Simulation summary

Calculations on substitutional Cd on the Pb site in La-Pb compound La<sub>5</sub>Pb<sub>3</sub> (P6<sub>3</sub>/mcm, #193) (x_Cd = 16.7%) with PBEsol yield an electronic density of states near the Fermi level (within about 0.4 eV) of 1.235 states/eV per atom.

Calculations on a neutral missing Y atom in yttrium scandium indium nitride (YScInN<sub>3</sub>) (P3m1, #156) (cell size N<sub>atoms</sub> = 24) with MS2 yield a M<sub>tot</sub> per cell of 3 μB and a maximum local spin moment of 0.353 μB.

With PBEsol, we obtain for a sheet of Bi2Te2Se an EA of 4.60 eV.

With LDA, we obtain for rutile SnO2 (P42/mnm) a calculated E<sub>g</sub> of 0.39 eV. When SnO2 (P42/mnm) is measured, the band gap is 3.6 eV (tetragonal).